Computed values

compound & symmetry & case & functional & remark & E$_f$ [eV] \\
\hline
Au-Cu-In-Sn compound Au$_4$CuInSn$_6$ & R3, rhombohedral & neutral gold vacancy (site 4 of 4), 24-atom host supercell, chemical potentials taken from the elemental phases & PBEsol+D3(BJ) & doubtful: it includes the strain energy of another functional's geometry & 1.1 \\